Simulation summary

With r²SCAN, we obtain for WS₃ in Pm3̄m, #221 (remark: doubtful: it includes the strain energy of another functional's geometry) an energy relative to the P6/mmm structure of 47.66 meV/atom.